{"compound": "monoclinic PtCoSe4", "space_group": "C2/m, #12", "method": "r2SCAN+rVV10", "exfoliation energy [meV/Å^2]": 39.5, "energy per atom required to isolate a layer from the bulk [meV/atom]": 150, "exfoliation energy for a more favorable stacking order [meV/Å^2]": 40.3, "monolayer density of states at the Fermi level [per eV per atom]": 0.56, "Φ_monolayer [eV]": 5.76}
{"compound": "2H-tungsten(IV) sulfide", "system": "interstitial Zn (Zn_i)", "method": "r2SCAN+rVV10 with HSE06 band edges", "remark": "further charges may be stable", "zero-phonon line for hole capture in charge state 0 [eV]": 0.86, "reorganization energy for hole capture by the q = 0 defect [eV]": 0.03, "vertical emission energy for radiative hole capture by the 0 state [eV]": 0.83, "emission FWHM at 300 K for hole capture in charge state 0 [eV]": 0.09}
{"compound": "monoclinic SnHfSi2O7", "space_group": "C2, #5", "system": "substitutional Al on the Hf site (AlHf)", "method": "r2SCAN with HSE06 band edges", "unpaired electron count at charge +1": 0.00, "unpaired electron count at charge 0": 1, "unpaired electron count at charge -1": 0.00}
{"compound": "gamma-GaSe", "space_group": "R3m", "system": "N on Se's site, site 3a at 0 0 0.29", "method": "r2SCAN+rVV10 with HSE06 band edges", "unpaired electron count at charge 0": 1, "unpaired electron count at charge -1": 0.00}
{"compound": "(100) monoclinic In2BaP2 surface", "space_group": "P21/m, #11", "system": "terminated by In over P, from the bulk band edges", "method": "r2SCAN+rVV10", "VBM depth below vacuum [eV]": 4.55}
{"compound": "(110) cubic SnRhTa surface", "space_group": "F-43m, #216", "system": "terminated by SnRhTa over SnRhTa", "method": "r2SCAN meta-GGA", "Δz of surface Ta (positive away from the slab center) [Å]": -0.17, "Δz of surface Rh (positive away from the slab center) [Å]": -0.12, "Δz of surface Sn (positive away from the slab center) [Å]": 0.26}
{"compound": "(103) tetragonal Rh2TbSi2 surface", "space_group": "I4/mmm, #139", "system": "terminated by Rh over Si", "method": "r2SCAN meta-GGA", "Δz of surface Rh (positive away from the slab center) [Å]": -0.23}
{"compound": "pyrochlore Sc2Si2O7", "space_group": "Fd-3m", "system": "Mg on Sc's site", "method": "r2SCAN with HSE06 band edges", "remark": "further charges may be stable", "full width at half maximum of the emission band at 300 K for electron capture at charge 0 [eV]": 0.76}
{"compound": "rhombohedral MoIn6O12", "space_group": "R-3, #148", "system": "O vacancy (VO), Wyckoff site 18f, x = 0.02, y = 0.18, z = 0.88", "method": "r2SCAN with HSE06 band edges", "remark": "further charges may be stable", "unpaired electron count at charge +2": 0.00, "unpaired electron count at charge +1": 1}
{"compound": "α-quartz silicon(IV) oxide", "system": "substitutional C on the Si site next to an O vacancy (CSi–VO)", "method": "HSE06 hybrid DFT", "remark": "some electrons of C_Si(-2) may be the host's own; the host may rearrange around C_Si(-2)", "binding energy of the complex (> 0 is attractive) for (C_Si–V_O) (q = -2) from C_Si (q = -2) + V_O (q = 0) [eV]": 1.62}
{"compound": "monoclinic Al2GaN3", "space_group": "Cm, #8", "system": "Ga vacancy (VGa), at (0.33, 0, 0.66), Wyckoff 2a", "method": "r2SCAN with HSE06 band edges", "(0/-) charge transition level above the VBM [eV]": 1.98, "(0/-) charge transition level below the CBM [eV]": 2.70, "(2-/3-) charge transition level above the VBM [eV]": 3.12, "(2-/3-) charge transition level below the CBM [eV]": 1.57}
{"compound": "monoclinic RuBiSe", "space_group": "P21/c, #14", "system": "substitutional As on the Se site (AsSe), at the defect's most favorable μ limit", "method": "r2SCAN with HSE06 band edges", "E_form at the VBM (q = 0) [eV]": 0.77, "E_form at the VBM (q = -1) [eV]": 0.77}
{"compound": "Cu2AuGa", "space_group": "Pmmn", "system": "(010) surface, ending in half a plane of AuGa over 2 Cu", "method": "r2SCAN meta-GGA", "γ_surf [J m⁻²]": 1.09}
{"compound": "tetragonal Ga2CuAsTe2", "space_group": "I-4m2, #119", "system": "substitutional N on the Te site (NTe), at the defect's most favorable μ limit", "method": "r2SCAN+rVV10 with HSE06 band edges", "E_form at the VBM (q = 0) [eV]": 2.67, "E_form at the VBM (q = -1) [eV]": 2.71}
{"compound": "alpha-aluminum(III) oxide", "system": "substitutional N on the O site next to substitutional Y on the Al site (NO–YAl)", "method": "PBE0", "binding energy of the complex (> 0 is attractive) for (N_O–Y_Al) (q = +1) from N_O (q = +1) + Y_Al (q = 0) [eV]": 0.64, "binding energy of the complex (> 0 is attractive) for (N_O–Y_Al) (q = 0) from N_O (q = 0) + Y_Al (q = 0) [eV]": 0.11, "binding energy of the complex (> 0 is attractive) for (N_O–Y_Al) (q = -1) from N_O (q = -1) + Y_Al (q = 0) [eV]": -0.23}
{"compound": "(121) tetragonal Au4Yb surface", "space_group": "I4/m, #87", "system": "terminated by Au4Yb over Au4Yb", "method": "r2SCAN meta-GGA", "vacuum work function [eV]": 4.14}
{"compound": "MgP2O6", "space_group": "C2/c", "system": "(110) surface, ending in O over MgO, from the bulk band edges", "method": "HSE06 hybrid DFT", "VBM depth below vacuum [eV]": 8.74}
{"compound": "(100) monoclinic nickel diphosphide surface", "system": "terminated by P over Ni", "method": "r2SCAN meta-GGA", "γ_surf [J m⁻²]": 0.95}
{"compound": "elemental silicon", "system": "B substitutional next to a Zn substitutional (BSi–ZnSi)", "method": "HSE06 hybrid DFT", "remark": "another spin is within 0.1 eV", "net spin magnetic moment ms at defect charge 0 [μ_B]": 1}
{"compound": "aluminium nitride", "system": "substitutional Hf on the Al site next to substitutional S on the N site (HfAl–SN)", "method": "r2SCAN meta-GGA", "remark": "at or just beyond a band edge in HSE06", "(0/-) charge transition level above the VBM [eV]": 4.99}
{"compound": "KCdCl3", "space_group": "Pnma", "system": "(100) surface, ending in Cl over K", "method": "r2SCAN+rVV10", "Δz of surface Cl (positive away from the slab center) [Å]": -0.05}
{"compound": "rhombohedral YOF", "space_group": "R-3m", "system": "interstitial Mo", "method": "DD-RSH-CAM", "remark": "further charges may be stable", "zero-phonon line for electron capture in charge state +3 [eV]": 5.11, "Franck–Condon shift for electron capture at charge +3 [eV]": 1.04, "average phonon energy for electron capture in charge state +3 [meV]": 63, "lower limit of the Huang-Rhys parameter for electron capture at q = +3": 16.6, "classical NMP barrier (e⁻ capture, initial charge state +3) [eV]": 3.97, "Eem (radiative e⁻ capture, initial charge +3) [eV]": 4.07}
{"compound": "Cu2Cd0.5Fe0.5GeSe4", "space_group": "I-42m, #121", "system": "random solid solution", "method": "r2SCAN meta-GGA", "cell volume per atom [Å³/atom]": 22.3}
{"compound": "Ag3InAl2Se6", "space_group": "I-4", "system": "(103) surface, ending in 3 Se over In2Al, from the bulk band edges", "method": "r2SCAN+rVV10", "electron affinity χ [eV]": 4.69}